First-principles data

When molybdenum hopping between interstitial positions in tungsten mononitride in #221 is calculated with HSE06 on r2SCAN geometries (remark: not checked against measurements; a lower path may be missing; a hybrid on so coarse a k-mesh is unreliable in a metal), the migration energy for three-dimensional diffusion is 6.18 eV.